HSE06 predicts that monoclinic Sc5SbTe5 (C2/m, #12) has a theoretical band gap of 0.0 eV.

r2SCAN+SOC predicts that orthorhombic Rb3AgS2 (Ibam, #72) has a valence spin splitting of 0.00 meV, a valence spin splitting coefficient α of 0.00 eV Å, a conduction spin splitting of 0.00 meV and a conduction spin splitting coefficient α of 0.00 eV Å.

r2SCAN+rVV10 predicts that monoclinic Sc5Se8 (C2/m, #12) has an elastic constant (C11) of 68.0 GPa, an elastic constant (C12) of 36.3 GPa, an elastic constant (C13) of 35.0 GPa, an elastic constant (C22) of 82.2 GPa, an elastic constant (C23) of 33.3 GPa and an elastic constant (C33) of 86.8 GPa.

HSE06 gives AuTaF6 (R-3) a theoretical least direct gap of 3.96 eV, a theoretical band gap with spin-orbit coupling of 3.28 eV and a theoretical least direct gap with spin-orbit coupling of 3.49 eV.